- Al$_2$MgGeN$_4$ [#121]: G₀W₀@r2SCAN (with r2SCAN's spin-orbit coupling added) smallest vertical gap minus band gap by single-shot GW including spin-orbit effects 0.00 eV
- K$_2$GeTe$_4$ [#14]: G₀W₀@r2SCAN (with r2SCAN's spin-orbit coupling added) smallest vertical gap minus band gap by single-shot GW including spin-orbit effects 0.09 eV